DFT results

Crystal & Space group & Case & Functional & Remark & Result \\
\hline
Ge–Si bond oxidation by aqueous H$_{2}$O$_{2}$/HF in the Ge(SiH$_{3}$)$_{2}$(OH)-SiH$_{3}$ cluster model of SiGe & - & 3 further explicit waters, etchant at 1 mol/L, its parts already together, multistep oxidation & LC-ωPBE-D3(BJ)/SMD//B3LYP-D4 & this method missed its lab check; the change with temperature is unreliable; ωB97M-V's barriers for Ge and SiGe are far above those from measured etch rates & log10 k (Eyring, per bond, k in s⁻¹, 80 °C, 1 M preassociated etchant) -5.9 \\
Cu & Fm-3m & Zn solute atom at the (100) surface, unreconstructed, with the step along [011], on the vicinal (9 -1 1) surface with terraces 11.4 Å wide, one Zn per 7.6 Å of step, with Zn in place of a top-layer Cu atom at the step's foot & DFT (PBEsol) & converged only to about 0.04 eV & work function change relative to the clean surface -0.01 eV \\
O lattice diffusion in bcc Nb & - & - & DFT (PBEsol) & the same calculation in r2SCAN missed its lab check & ΔE$_{m}$, O interstitial 1.08 eV \\
a-InGaZnO$_{4}$ & - & In atom (bonded to 6 O; 3.49 Å from the defect) at an O vacancy holding one H (charge -1; as H on metal; the missing O was bonded to 2 In, 1 Ga and 1 Zn; nearest metals In at 1.8 Å, Zn at 1.9 Å, Ga at 2.3 Å, In at 2.6 Å and Zn at 3.0 Å) & r2SCAN meta-GGA & not checked against measurements; a learned potential made the glass; it may ionize in a larger cell; metals trap two of the electrons, and in HSE06 such forms are almost never as stable as charge +1; without the cell's charged background, about 0.2 eV higher per unit of positive charge; with the core hole its sign may differ & initial-state In 1s core-level binding energy shift relative to the In average in the defect-free film 0.04 eV; initial-state contribution to the In 1s binding energy shift, referenced to the same atom with no defect present 0.07 eV \\
monolayer of NbOI$_{2}$-structured TaOBrI with its Br above and its I below & - & in a form with no polar shift, on its own relaxed lattice & DFT (PBEsol) & not checked against measurements; it has no polar well & energy relative to the polar phase 0.0 meV per 8-atom cell \\
initially bare NbN(100), after adsorbing 2.6 H per nm² & - & removal of one surface atom as NbH(g), 0.78 nm² cell & r2SCAN+rVV10 & not checked against measurements; an upper bound & energy of removal at the most favourable site found, using surface ligands where any are needed 8.18 eV \\
bare NiSi(010), in the setting Pnma, whose b is the shortest axis & - & surface Si atom (bonded to 4 Ni and Si, and to N of the adsorbate; 0.2 Å above the adsorbate-free surface's top heavy atom) beside intact adsorbed SiMe3(NHSiMe3), coverage 0.44 per nm² & PBEsol ΔSCF on r2SCAN+rVV10 geometries & its lab check passed, but had no case like this; the thin slab distorts; the surface is metastable, as it has a lower form; at best metastable, as a reacted form is lower & Si 2p3/2 core-level binding energy relative to E$_{F}$ (calibrated against one experimental peak) 100.15 eV; E$_{B}$(Si 2p3/2) − E$_{B}$(substrate Si 2p3/2) 0.38 eV \\
bare Au(111) surface & - & ordered monolayer of the sulfonic acid C8H18O3S (R-SO3H → RSO3* + ½ H2, R = octyl), 4.58 molecules per nm², 1 per cell & r2SCAN+rVV10 on rev-vdW-DF2 geometries & this kind of calculation missed its lab check; such changes were mostly too negative; without the herringbone reconstruction & coating-induced work function change -1.36 eV \\